{"formula": "B2 ScPd", "case": "DFT-r2SCAN optimised crystal structure", "xc": "r2SCAN with spin–orbit coupling + Boltzmann transport with a constant mean free path", "remark": "not checked against measurements", "[ρ(B) − ρ(0)]/ρ(0) (orbital, B ⊥ J, mean of three axes, Bλ = 100 T nm) [%]": 0.36, "[ρ(B) − ρ(0)]/ρ(0) (orbital, B ⊥ J, mean of three axes, Bλ = 1000 T nm) [%]": 14, "ordinary (orbital) longitudinal magnetoresistance averaged over three axes at a field–mean-free-path product of 100 T nm [%]": 0.22, "ordinary (orbital) longitudinal magnetoresistance averaged over three axes at a field–mean-free-path product of 1000 T nm [%]": 8.2}
{"formula": "MgCu4In", "sg": "F-43m, no. 216", "case": "DFT-r2SCAN optimised crystal structure", "xc": "LAK + Boltzmann transport with a constant mean free path", "remark": "not checked against measurements", "[ρ(B) − ρ(0)]/ρ(0) (orbital, B ⊥ J, mean of three axes, Bλ = 100 T nm) [%]": 1.6, "[ρ(B) − ρ(0)]/ρ(0) (orbital, B ⊥ J, mean of three axes, Bλ = 1000 T nm) [%]": 45, "ordinary (orbital) longitudinal magnetoresistance averaged over three axes at a field–mean-free-path product of 100 T nm [%]": 0.90, "ordinary (orbital) longitudinal magnetoresistance averaged over three axes at a field–mean-free-path product of 1000 T nm [%]": 23}